Computed values

According to DFT-PBEsol, orthorhombic CsPbBr3 [Pnma] (+0.8% uniaxial strain along [001]) has a lowest q = 0 optical phonon frequency ν_opt (minus sign if imaginary) of 18.36 1/cm, a relative permittivity ε_r (electronic contribution, averaged over directions) of 4.073 and a n_avg (long-wavelength limit, mean over directions) of 2.018.